First-principles data

Within r2SCAN+rVV10, substitutional W on the Ti site (site 1 of 2) in Ti₄TaNb₃Ru₈ (R3̄m, #166) (dopant: W, 25%) is found to have an electronic DOS in a window of about ±0.4 eV centered on the Fermi energy of 0.697 states/eV per atom.
Within rMS-RPBEl, substitutional Al on the Sn site (site 1 of 4) in Sn₄GeS₄Se (Cm, #8) (1 of 12 replaced) (remark: doubtful: it includes the strain energy of another functional's geometry) is found to have an energy of substitution of -0.2 eV.
Within hybrid DFT (HSE06), the (100) surface of Pd3Ni (I4/mmm) (7.6 Å film) (remark: doubtful: it includes the strain energy of another functional's geometry) is found to have a surface formation energy of 1.2 J m-2.
Ti substituting for In in Ni3In (P63/mmc) (1 in 6) was studied in DFT (PBEsol), where its energy of substitution equals -1.4 eV.